{"formula": "InGaZnO₄ in non-crystalline form", "case": "reaction Zn-O + CH3OH → Zn-OCH3 + H-O of one molecule with one Zn-O bond, for one 1.99 Å bond taken as typical, with O (coordinated to 3 Zn and 1 Ga, at 101°, 105° and 132° to the bond) displaced from the attacked Zn (5-fold coordinated by O)", "xc": "transition-state theory on r2SCAN+rVV10", "remark": "not checked against measurements; a learned potential made the glass; other bonds change too; the search is unsure in glasses with a metal; a higher saddle may lie on the way; no tunnelling or back reaction", "log₁₀ of the elementary-step rate constant in s⁻¹ once the molecule has reached the bond, at 400 °C": 10.5, "log10(r/s⁻¹) for the per-bond rate r at 400 °C and an equilibrium gas pressure of 1 bar": -25.2, "log₁₀ of the elementary-step rate constant in s⁻¹ once the molecule has reached the bond, at 900 °C": 11.6, "log10(r/s⁻¹) for the per-bond rate r at 900 °C and an equilibrium gas pressure of 1 bar": -13.2}